DFT results

compound & symmetry & system & functional & remark & result \\
\hline
fcc nickel & - & vacancy-mediated Zn diffusion on the Ni sublattice, path: the lowest for long-range travel & PBEsol & the same calculation in RPBE missed its lab check & pressure derivative of the migration barrier, dE_m/dP 1.6 Å3; rate of change of the diffusion barrier with equibiaxial tensile strain in the (111) plane, lowest value over orientations -33 meV/%; dE_m/dε for in-plane biaxial strain, (111) plane (ε > 0 in tension, max. over orientations) -31 meV/%; (∂E$_{m}$/∂ε)_min over orientations, uniaxial stress along [100], tension positive -87 meV/%; upper limit over orientations of the slope of hopping barrier versus tensile strain, uniaxial loading along [100] 42 meV/% \\
zinc-blende gallium phosphide & - & Ge hopping between interstitial positions, path: the lowest for long-range travel, charge +2 & HSE06 & a rival form or path lies close; not checked against measurements & pressure derivative of the migration barrier, dE_m/dP 3.0 Å3; rate of change of the diffusion barrier with equibiaxial tensile strain in the (001) plane, lowest value over orientations -25 meV/%; dE_m/dε for in-plane biaxial strain, (001) plane (ε > 0 in tension, max. over orientations) -8 meV/%; (∂E$_{m}$/∂ε)_min over orientations, uniaxial stress along [110], tension positive -65 meV/%; upper limit over orientations of the slope of hopping barrier versus tensile strain, uniaxial loading along [110] 41 meV/% \\
alpha-quartz GeO2 & P3121 & Al migration by the interstitial mechanism, path: the lowest for long-range travel along one line, charge +3 & r²SCAN & a rival form or path lies close; not checked against measurements & pressure derivative of the migration barrier, dE_m/dP -2.3 Å3; slope of migration energy vs. tensile biaxial strain in the (001) plane -2 meV/%; (∂E$_{m}$/∂ε)_min over orientations, uniaxial stress along [100], tension positive -17 meV/%; upper limit over orientations of the slope of hopping barrier versus tensile strain, uniaxial loading along [100] 14 meV/% \\
zircon (ZrSiO$_{4}$) & - & Ge hopping between interstitial positions, path: the lowest for long-range travel along one line, charge 0 & PBEsol & a rival form or path lies close; not checked against measurements & pressure derivative of the migration barrier, dE_m/dP 1.1 Å3; slope of migration energy vs. tensile biaxial strain in the (001) plane -65 meV/%; (∂E$_{m}$/∂ε)_min over orientations, uniaxial stress along [100], tension positive -44 meV/%; upper limit over orientations of the slope of hopping barrier versus tensile strain, uniaxial loading along [100] -17 meV/% \\
cubic yttrium oxide & - & Mn hopping between interstitial positions, path: the lowest for long-range travel, charge +3 & PBEsol & depends on the cell's size; a rival form or path lies close; not checked against measurements & pressure derivative of the migration barrier, dE_m/dP -4.2 Å3 \\
3C-silicon carbide & F-43m & Zr hopping between interstitial positions, path: the lowest for long-range travel, charge +2 & r²SCAN & a change of spin could lower the barrier; a rival form or path lies close; a doubtful electronic state; not checked against measurements & pressure derivative of the migration barrier, dE_m/dP 2.9 Å3; rate of change of the diffusion barrier with equibiaxial tensile strain in the (001) plane, lowest value over orientations -67 meV/%; dE_m/dε for in-plane biaxial strain, (001) plane (ε > 0 in tension, max. over orientations) -41 meV/%; (∂E$_{m}$/∂ε)_min over orientations, uniaxial stress along [110], tension positive -85 meV/%; upper limit over orientations of the slope of hopping barrier versus tensile strain, uniaxial loading along [110] 42 meV/% \\
cubic scandium oxide & - & vacancy-mediated F diffusion on the O sublattice, path: the lowest for long-range travel, charge +3 & PBEsol & the pair may not be bound; a rival form or path lies close; not checked against measurements & pressure derivative of the migration barrier, dE_m/dP 3.4 Å3; rate of change of the diffusion barrier with equibiaxial tensile strain in the (001) plane, lowest value over orientations -82 meV/%; dE_m/dε for in-plane biaxial strain, (001) plane (ε > 0 in tension, max. over orientations) -14 meV/%; (∂E$_{m}$/∂ε)_min over orientations, uniaxial stress along [110], tension positive -46 meV/%; upper limit over orientations of the slope of hopping barrier versus tensile strain, uniaxial loading along [110] 19 meV/% \\